Formula, Symmetry, System, Method, Remark, Result
amorphous HfO2 film surface with an areal OH density of 6.7/nm², -, "tetrakis(dimethylamido)hafnium adsorbed on a full inhibitor layer of methanethiol (bound by MeSH + OH* → CH3S* + H2O; 3.3 per nm²), less one molecule per cell,, 1.19 nm² cell, gas at 10 Pa", transition-state theory on optB88-vdW//r²SCAN+rVV10, not checked against measurements; one patch of a glass that a learned potential made; with estimated vibrations, "log10 of the equilibrium fractional coverage by the intact molecule, ignoring reactions (250 °C) -1.8"
one Cd atom on free-standing pristine monolayer 1T-PtSe2, -, where it lands, r²SCAN+rVV10, -, Bader charge of Cd 0.37 e; Hirshfeld moment of Cd 0.00 μB; net spin moment 0 μB; shortest Cd-Se distance 2.92 Å
isolated neutral Ne–Na diatomic system, -, "lowest electronic state found, relative to the separate atoms", scalar-relativistic r²SCAN, not checked against measurements, interaction energy (2.4 Å apart) 0.126 eV; interaction energy (2.6 Å apart) 0.086 eV; interaction energy (2.8 Å apart) 0.060 eV
CH2CHI adsorbed on Rh(111), -, -, r²SCAN+rVV10//rev-vdW-DF2, "the same calculation in rev-vdW-DF2 missed its lab check on binding energies; some starts fell apart, so it may be short-lived; the slab's lower magnetic state isn't used", harmonic free energy of adsorption at 10 Pa (200 °C) -1.19 eV; harmonic free energy of adsorption at 10 Pa (300 °C) -0.93 eV; harmonic free energy of adsorption at 10 Pa (400 °C) -0.66 eV
4H-SiC, -, "O interstitial adjacent to a B substitutional on Si (O_i–B_Si), 4H polytype, charge 0, spin 1/2, on the hexagonal site of Si, about C1 symmetry, nucleus: C with 3 Si at 1.82 to 1.86 Å, with the most spin", DD-PBE0 on HSE06 geometries, -, isotropic ¹³C hyperfine coupling a 81.2 MHz; axial ¹³C hyperfine coupling b (A∥ = a + 2b) 61.9 MHz; net spin on the atom (in its Voronoi cell) 0.658 electrons
adsorbed H2 on Mo(110) with preadsorbed Cl at 8.9 atoms/nm², -, 1.12 nm² cell, optB88-vdW//rev-vdW-DF2, "a rough estimate, and no saddle", "energy to press the molecule through the layer, relative to the gas 0.53 eV"
dissociation of HfCl2* into HfCl* and Cl* on the Si-terminated HfSi(210) surface (lattice parameters b < c < a), -, -, rev-vdW-DF2, this method puts whole depositions too far uphill, reaction energy (each species adsorbed separately) 1.06 eV
β-Si3N4, P63/m, "Ti on Si's site, charge -1, spin 1/2, about Cs symmetry, nucleus: Si with 4 N at 1.73 to 1.74 Å, 4.58 Å from the atom with the most spin", HSE06, -, net spin on the atom (in its Voronoi cell) 0.002 electrons; net s spin on the atom (in its PAW sphere) 0.001 electrons; net p spin on the atom (in its PAW sphere) 0.001 electrons
gaseous YCp2(NMe2), -, -, PBE0-D3(BJ), -, dipole moment 0.72 D; HOMO energy -5.47 eV; computed HOMO-LUMO gap 4.27 eV; zero-point energy 653.0 kJ/mol; standard entropy at 298 K 503 J/(mol K); harmonic wavenumber of the strongest infrared band 792 cm-1
Cu, #225, Be_Cu at the (111) extrinsic stacking fault, r2SCAN, -, Bader charge of Be (on the site nearest the fault plane) 1.26 e; distance from Be to its nearest atom (on the site nearest the fault plane) 2.495 Å; Bader charge of Be (far from the fault) 1.26 e; distance from Be to its nearest atom (far from the fault) 2.492 Å; relaxation volume (far from the fault) -2.8 Å³
isolated neutral Sb–Ir diatomic system, -, "lowest electronic state found, head-on collision, by centre-of-mass energy", scalar-relativistic PBE0, not checked against measurements, distance of closest approach (at 1000 eV) 0.756 Å; distance of closest approach (at 3000 eV) 0.557 Å
t-phase Hf0.5Zr0.5O2 (space group P42/nmc) with 6.25 cation% Ti, -, "stress-free, one quasi-random Hf15Zr15Ti2O64 cell", r²SCAN+rVV10, "this method missed its lab check; the cell is held, and may deform if free; functionals disagree widely", mean static permittivity (at fixed strain) 65.1; lowest principal static permittivity (at fixed strain) 18.4; middle principal static permittivity (at fixed strain) 74.7; highest principal static permittivity (at fixed strain) 102.1
gaseous PCl2(OMe), -, -, PBE0-D3(BJ), -, dipole moment 1.97 D; HOMO energy -8.01 eV; computed HOMO-LUMO gap 7.06 eV; zero-point energy 121.9 kJ/mol; standard entropy at 298 K 347 J/(mol K); harmonic wavenumber of the strongest infrared band 1099 cm-1
bare Cu2O(111), -, "ordered monolayer of the thiol C11H24S (R-SH → RS* + H*, R = undecyl, H* on a surface anion), 4.84 molecules per nm², 3 per cell", optB88-vdW on rev-vdW-DF2 geometries, "not checked against measurements; a non-stoichiometric surface may be more stable; the molecules pull a cation off the surface, and may etch it", "reaction energy per molecule (from the uncoated surface and the gas, negative if favourable) -2.94 eV"
gas-phase ion-pair formation e⁻ + SnMeCl → SnCl⁺ + CH3⁻ + e⁻, -, -, CCSD(T)//ωB97X-D3(BJ), not checked against measurements, thermochemical threshold energy at 0 K 9.48 eV
wurtzite GaN with Sc on 25% of the cation sites, -, "(0001) film at -1% biaxial strain, one quasi-random Ga36Sc12N48 cell, lowest unconstrained path found for polarization reversal in 48 formula units", r2SCAN, not checked against measurements, switching barrier 96.1 meV per formula unit
zinc-blende GaAs, F-43m, "N on As's site next to interstitial H, in its lowest form at each charge", DD-r²SCAN, -, "relaxation volume (charge +1, Fermi level at the valence band top) -8.6 Å³; relaxation volume (charge +1, Fermi level at the conduction band bottom) 9.5 Å³; slope of the formation energy with tensile biaxial strain in the (001) plane (charge +1, Fermi level at the valence band top) 46 meV/%; slope of the formation energy with tensile strain under uniaxial stress along [110] (charge +1, Fermi level at the valence band top, minimum over orientations) -16 meV/%; slope of the formation energy with tensile strain under uniaxial stress along [110] (charge +1, Fermi level at the valence band top, maximum over orientations) 61 meV/%"
the gas-phase dissociative ionization e⁻ + SiCl2(NEtMe) → SiCl2 + NEtMe⁺ (rearranged) + 2 e⁻, -, -, PBE0-D3(BJ)//ωB97X-D3(BJ), not checked against measurements, thermochemical threshold energy at 0 K 7.58 eV
adsorbed CH3CH2CH2CH on Si-terminated NbSi2(10-12), -, -, r²SCAN+rVV10//rev-vdW-DF2, the same calculation in rev-vdW-DF2 missed its lab check, formation energy (against CH4(g) and H2(g)) 2.46 eV
TiAl3, I4/mmm, "La on Al's site, the lowest of the inequivalent sites, rich limits set by the pure elements or spontaneous vacancies, ignoring other compounds", optB86b-vdW on r²SCAN geometries, not checked against measurements, "solution energy (Ti-rich, La from bulk La) 1.66 eV; solution energy (Al-rich, La from bulk La) 2.20 eV"
bare bixbyite In2O3(111), -, "surface In atom (bonded to 4 O, and to Cl of the adsorbate; 0.8 Å below the adsorbate-free surface's top heavy atom) beside the adsorbed product of the step HfCl4 → HfCl3* + Cl*, coverage 0.56 per nm²", r²SCAN on r²SCAN+rVV10 geometries, the product may have lower forms, "Bader charge of In (ground state) 1.88 e; Bader charge of In (with the core hole, counting its charge) 2.28 e"
second activated complex formed as HF acts with H3O⁺ to break the Si–N bond of Si(OH)3-NHBH2 (a cluster mimicking SiBN) in aqueous solution, -, "3 further explicit waters, etchant at 1 mol/L, its parts already together, associative path; at this point: 2 H transfers", B3LYP-D4/C-PCM, -, Si-N distance (bond to the leaving group) 1.829 Å; magnitude of the imaginary frequency 969 cm-1
the reaction Ru(CH2CCH2)* → Ru* + CH2CCH2* on Ru(0001), -, -, harmonic transition-state theory on r²SCAN+rVV10//rev-vdW-DF2, the same calculation in rev-vdW-DF2 missed its lab check on barriers, "log10 of the forward rate constant in s⁻¹ (200 °C) 9.5; log10 of the forward rate constant in s⁻¹ (300 °C) 10.2; log10 of the forward rate constant in s⁻¹ (400 °C) 10.7; log10 of the backward rate constant in s⁻¹ (300 °C, per site at unit coverages) 9.6"
NiCl on a NiSi(010) surface terminated by both Ni and Si atoms (indexed with b < a < c), -, -, RPBE//rev-vdW-DF2, the same calculation in rev-vdW-DF2 missed its lab check, "formation energy (against Ni(s), HCl(g) and H2(g)) -1.26 eV"
NH3 on clean β-Mo2N(001), -, "coverage 0.69 per nm², intact", vdW-DF2, "the same calculation in r2SCAN+rVV10 missed its lab check; the surface is metastable, as it has a lower form", adsorption energy (negative if bound) -1.07 eV
fcc Cu(100) substrate with a thin melt-and-quench Al2O3 coating, -, "layer of 49 atoms per nm², mean of 2 samples, 102 Å² surface cell", r2SCAN, not checked against measurements; a learned potential made the layer, fraction of reflected electrons that keep their in-plane wavevector 0.43; fraction of electrons reflected into another band 0.00
clean Si-Co-Si trilayer-terminated CoSi2(111), -, "C atom (bonded to 2 H, N and C; one of 4 alike) of intact adsorbed SiH2(NEt2)2, coverage 0.91 per nm²", RPBE ΔSCF on r²SCAN+rVV10 geometries, "not checked against measurements; partly dissociated, with a bond stretched by over 18%; at best metastable, as a reacted form is lower", "core-level C 1s binding-energy shift (relative to C bonded to 2 H, N and C in gaseous SiH2(NEt2)2, after adding the adsorbate-free surface's work function) -0.64 eV"
gaseous NOI, -, name: iodooxonitrogen, r²SCAN-D4//ωB97X-D3(BJ), "not checked against measurements; not a one-electron transition, so may not be a spectrum's first strong band", anion vertical detachment energy (the anion is in loosely held pieces) 2.87 eV
a-InGaZnO4 obtained at a quenching rate of 3 K ps⁻¹, -, "In atom (neighbours O at 2.05, 2.06, 2.10, 2.23 and 2.25 Å; nearest metal In at 3.24 Å; 4.91 Å from the defect) at an O vacancy (charge +1; the missing O was bonded to 2 Ga and 1 Zn; nearest metals Ga at 1.6 Å, Zn at 1.7 Å, Ga at 2.1 Å, Zn at 3.6 Å and Zn at 3.6 Å)", r2SCAN, not checked against measurements; a learned potential made the glass; this method's Ga and In couplings were 30 to 70% too small in two measured radicals; the isotropic part lacks core polarization; this form is never the stable one in HSE06, isotropic ¹¹⁵In hyperfine coupling 55.9 MHz; principal ¹¹⁵In hyperfine value (smallest in size) 54.4 MHz; principal ¹¹⁵In hyperfine value (middle in size) 54.5 MHz; principal ¹¹⁵In hyperfine value (largest in size) 58.8 MHz
indium- and antimony-doped TiO2 anatase (2 In and 2 Sb in place of titanium in 8 formula units), -, "lowest arrangement found, stress-free, space group P2221, the ideal anatase cell's axes a ≤ b, single domain at 0 K and fixed strain", LDA, the same calculation in r2SCAN+rVV10 missed its lab check, mean static permittivity 18.4; static permittivity along a 19.5; static permittivity along b 19.5; static permittivity along c 16.3
dimerized Si(100)-(2×1) slab bearing one NH2 per dimer along one side of the row and one H per dimer along the other, -, "reaction NH2* + aniline → NHPh* + NH3, 1.18 nm² cell", ωB97M-V//r²SCAN+rVV10 with a CCSD(T) cluster correction, r2SCAN+rVV10 missed its lab check on barriers, transition-state energy (relative to the separated reactants) 0.96 eV
AlMe2Cl adsorbed on α-cristobalite SiO2(101) with 4.9 Cl per nm², -, "coverage 0.61 per nm², intact", r²SCAN+rVV10, "at best metastable, as a reacted form is lower in r2SCAN+rVV10", deformation energy of the surface 0.08 eV; deformation energy of the adsorbate 0.07 eV; interaction energy of the deformed adsorbate and surface -0.64 eV; nonlocal dispersion term of the adsorption energy -0.28 eV